First-principles data

* monoclinic Ba2TeSeS2 in Pm, #6: rev-vdW-DF2 lattice parameter along the a axis 4.418 angstrom, b lattice parameter 4.378 angstrom, c-axis length 9.982 angstrom, D_calc 4.804 g/cm^3, avg. NN distance r_NN 2.683 angstrom, angle between the a and c axes of the conventional cell 102.4 degrees
* tetragonal Mg3Hg2S5 in I-4m2, #119: DFT-PBEsol ΔE_f -0.9 eV atom⁻¹
* akimotoite (magnesium metasilicate), +3% biaxial strain in (11-20), no Poisson relaxation: hybrid DFT (HSE06) threshold energy for strong absorption (10 per micrometer) 8.160 eV, R at 589 nm 6.253 %, 589 nm refractive index 1.667, extinction coefficient κ (λ = 589 nm) 0.000, 193 nm refractive index 1.810, extinction coefficient κ (λ = 193 nm) 0.000 [experimental value: unstrained MgSiO3 (clinoenstatite): refractive index 1.66 (at 589 nm, single value)]
* rhombohedral Y4PdNi2Zn in R-3m, #166: DFT-PBEsol softest optical mode frequency at q = 0 (negative if unstable) 60.09 cm⁻¹